| Crystal | System | Functional | Remark | Result |
|---|---|---|---|---|
| elementary step CH3CH2OH* → CH2CH2OH* + H* on EtCp-covered Rh(111) (1.9 EtCp nm⁻²) | surface cell area 1.57 nm² | harmonic transition-state theory on r2SCAN+rVV10//rev-vdW-DF2 | the same calculation in rev-vdW-DF2 missed its lab check on clean surfaces' barriers; any barrier to entering the layer is left out; the slab's lower magnetic state isn't used | log₁₀ of the reaction probability per gas-surface collision at 300 °C, without blocking by the layer -3.8 |
| the reaction Mo(PF3)6* → Mo(PF3)5* + PF3* on Si-terminated Mo5Si3(110) | - | harmonic transition-state theory on optB88-vdW//rev-vdW-DF2 | the same calculation in rev-vdW-DF2 missed its lab check on barriers | log10 of the forward rate coefficient in s⁻¹ at 200 °C 0.4; log10 of the forward rate coefficient in s⁻¹ at 300 °C 2.7; log10 of the forward rate coefficient in s⁻¹ at 400 °C 4.3; log10 of the reverse rate constant in s⁻¹ at 300 °C, per site at unit coverages -3.4; log10 of the probability of reaction per surface impingement from the gas at 300 °C -9.4 |
| the reaction Al(N(CH3)2)2* + RuCl2(CO)3* → Al(N(CH3)2)2Cl* + RuCl(CO)3* on Al/Ru-terminated RuAl(110) | - | harmonic transition-state theory on optB88-vdW//rev-vdW-DF2 | the same calculation in rev-vdW-DF2 missed its lab check on barriers; the barrier may be too low, as DFT didn't follow the whole path | log₁₀(k_1/s⁻¹), forward step, per site with θ = 1 for each adsorbed reactant, T = 200 °C 8.4; log₁₀(k_1/s⁻¹), forward step, per site with θ = 1 for each adsorbed reactant, T = 300 °C 9.1; log₁₀(k_1/s⁻¹), forward step, per site with θ = 1 for each adsorbed reactant, T = 400 °C 9.6; log10 of the reverse rate constant in s⁻¹ at 300 °C, per site at unit coverages 0.0 |
| fluorinated hexagonal wurtzite (P6_3mc) ZnO(10-10) with 11.9 F/nm² | ligand transfer F* + BCl3 → Cl* + BFCl2, which hands Cl to a top Zn atom (originally bonded to 4 F and 1 O; already with 1 Cl in place of as many F), 1.34 nm² surface cell | ωB97M-V//r2SCAN+rVV10 | not checked against measurements; the surface is metastable, as it has a lower form | pre-reaction adsorption energy, negative for a bound state -0.69 eV; energy of reaction between the separated reactants and the separated products -1.05 eV; ΔE_rxn (separated reactants → adsorbed products, before desorption) -1.52 eV; desorption energy (E_des) of the gas-phase product 0.46 eV |